Simulation summary

Within r2SCAN and r2SCAN+rVV10, LaCsS2 (R-3m) is found to have a static permittivity of 11.9.

Within r2SCAN+U and HSE06, Ta2Co4O9 (P-3c1) is found to have a static permittivity of 15.7.

Fe3YSr2O8 (P4/mmm) was studied in r2SCAN+U and HSE06, where its static permittivity equals 21.3.

Within r2SCAN+U and PBEsol+U, Mo2TiSr3O9 (C2) is found to have a static permittivity of 41.2.

Within r2SCAN and r2SCAN+rVV10, Sr2Ca2SbAsO (I4mm) is found to have a static permittivity of 17.3.

LiOH·H2O (C2/m) was studied in r2SCAN and r2SCAN+rVV10, where its static permittivity equals 4.6.

Within r2SCAN and r2SCAN+rVV10, ZrCs2Se3 (Cmcm) is found to have a static permittivity of 9.7.

UCd2O5 (C2/c) was studied in r²SCAN, where its static permittivity equals 14.4.

chalcopyrite MgSiP2 (I-42d) was studied in r²SCAN, where its static permittivity equals 10.1.

Sc2O2S (P-3m1) was studied in r²SCAN, where its static permittivity equals 17.9.

Within r2SCAN and r2SCAN+rVV10, CaAl2Si2-type Cd2BaAs2 (P-3m1) is found to have a static permittivity of 20.2.

In the lab, MoMnO4 (C2/m) shows a static permittivity of 8.5 (ceramic, microwave frequency). wolframite-type MoMnO4 was studied in r2SCAN+U and HSE06, where its static permittivity equals 16.8.

Within r²SCAN, ZnGeN2 (P21/c) is found to have a static permittivity of 9.7.

MnF4 (I41/a) was studied in r2SCAN+U and HSE06, where its static permittivity equals 5.2.

Within r2SCAN and r2SCAN+rVV10, Rb3As (P63/mmc) is found to have a static permittivity of 13.6.

Mg2ScCr3S8 (R-3m) was studied in r2SCAN and HSE06, where its static permittivity equals 10.6.